Computed values

monoclinic MgCd₆Te₇ in Cm, monoclinic, zinc replacing cadmium (site 3 of 3), sublattice concentration 1/12 / vdW-DF2 (remark: doubtful: it includes the strain energy of another functional's geometry) / substitution energy -0.04 eV
ScAu2Zn in Fm-3m, Y substituting for Sc, 1 in 8 / SG4 / substitution energy 0.06 eV
tetragonal ditungsten boride in I4/mcm, tetragonal, bismuth replacing tungsten, sublattice concentration 1/16 / optB88-vdW (remark: doubtful: it includes the strain energy of another functional's geometry) / substitution energy 6.09 eV
trigonal TiNb₃Co₈ in P3m1, trigonal, tantalum replacing niobium (next to 12 Co and 4 Nb), sublattice concentration 1/9 / BEEF-vdW (remark: doubtful: it includes the strain energy of another functional's geometry) / substitution energy -0.14 eV
Ti2GaN in P63/mmc, Ge substituting for Ga, 1 in 8 / GGA-PBEsol / substitution energy -0.14 eV
delta′-dititanium nitride, arsenic replacing titanium, sublattice concentration 1/20 / GGA-PBEsol / substitution energy 3.43 eV
cubic TiMn₂ in Fd3̄m, cubic, magnesium replacing manganese, sublattice concentration 1/16 / GGA-PBEsol / substitution energy 2.01 eV
monoclinic Cs₄AuHCl₂ in P2/m, monoclinic, tellurium replacing chlorine (site 1 of 2), sublattice concentration 1/8 / r²SCAN / substitution energy 3.26 eV
SbSeO, lead replacing antimony in a sheet, sublattice concentration 1/10 / LDA (remark: doubtful: it includes the strain energy of another functional's geometry) / substitution energy -0.06 eV
CuAu-type NbIr, sodium replacing niobium, sublattice concentration 1/16 / r2SCAN-L (remark: doubtful: it includes the strain energy of another functional's geometry) / substitution energy 2.47 eV
rhombohedral Sn₂GeSi₃N₈ in R3m, rhombohedral, cerium replacing tin (4-fold site), sublattice concentration 1/4 / GGA-PBEsol / substitution energy -1.49 eV
monoclinic B₆As₅Sb in Pm, monoclinic, gallium replacing boron (site 6 of 6), sublattice concentration 1/24 / MS0 (remark: doubtful: it includes the strain energy of another functional's geometry) / substitution energy 0.75 eV